Calculated properties

We ran r2SCAN meta-GGA on hexagonal BaRhAl<sub>9</sub> [P6<sub>3</sub>/mmc] (remark: metallic, and in good metals electrons carry most of the heat) and found that its bulk over shear modulus is 2.03, its longitudinal sound speed is 5.73 km/s, its transverse sound speed is 3.12 km/s, its mean sound speed is 3.48 km/s, its Debye temperature is 389 K and its minimum lattice thermal conductivity is 0.94 W/(m K). When tetragonal Sc<sub>2</sub>HfAs<sub>3</sub> [I4/mmm] is calculated with r2SCAN meta-GGA (remark: metallic, and in good metals electrons carry most of the heat), the bulk over shear modulus is 1.50, the longitudinal sound speed is 5.43 km/s, the transverse sound speed is 3.23 km/s, the mean sound speed is 3.57 km/s, the Debye temperature is 391 K and the minimum lattice thermal conductivity is 0.89 W/(m K). When MnCoGa [I4mm] is calculated with r2SCAN meta-GGA (remark: metallic, and in good metals electrons carry most of the heat), the bulk over shear modulus is 2.19, the longitudinal sound speed is 5.63 km/s, the transverse sound speed is 3.00 km/s, the mean sound speed is 3.35 km/s, the Debye temperature is 427 K and the minimum lattice thermal conductivity is 1.2 W/(m K). When tetragonal CaAg<sub>2</sub>Al<sub>2</sub> [P4/nmm] is calculated with r2SCAN meta-GGA (remark: metallic, and in good metals electrons carry most of the heat), the bulk over shear modulus is 3.26, the longitudinal sound speed is 4.43 km/s, the transverse sound speed is 2.07 km/s, the mean sound speed is 2.33 km/s, the Debye temperature is 253 K and the minimum lattice thermal conductivity is 0.63 W/(m K).